Computed values

## W diffusion along the Σ19 (116)[1-10] symmetric tilt grain boundary in bcc Mo
DFT-r2SCAN results
remark: this method missed its lab check; may depend on the cell's width
minimum activation energy over directions, referenced to bulk diffusion: -3.17 eV
minimum Qgb plus segregation energy, relative to lattice diffusion: -3.16 eV

## Ta diffusion along the Σ13 (31-40)[0001] symmetric tilt grain boundary in hcp Ru
RPBE results
remark: the same calculation in r2SCAN missed its lab check; may depend on the cell's width
minimum activation energy over directions, referenced to bulk diffusion: -1.70 eV
minimum Qgb plus segregation energy, relative to lattice diffusion: -2.55 eV

## F atom migration along the coincidence-matched Rh(111)/TiN(111) heterointerface with N-terminated TiN, lattices matched 16:13 by surface cells, in-plane rotation 13.9°, TiN lattice strained to fit by -0.4% and -0.4%
DFT-r2SCAN results
remark: this method missed its lab check; an idealized interface; metastable, as the host can rebuild around the defect; some host atoms leave their sites in the lowest form
minimum activation energy over directions, referenced to bulk diffusion: -0.72 eV
minimum Qgb plus segregation energy, relative to lattice diffusion: -2.51 eV

## Si self-diffusion along the Σ9 (221)[1-10] symmetric tilt grain boundary in diamond-cubic Si, q = 0 e
DFT-HSE06 results
remark: not checked against measurements; not relaxed in its magnetic state
minimum activation energy over directions, referenced to bulk diffusion: -1.00 eV